First-principles data

Calculations on tetragonal Mn1 O6 Sr2 Ti1 in P4/mbm, tetragonal with DFT (r2SCAN) yield a formation energy per atom of -3.03 eV per atom. With DFT (r2SCAN), we obtain for hexagonal Gd1 Se2 Tl1 in P6$_3$/mmc, hexagonal a formation energy per atom of -1.58 eV per atom.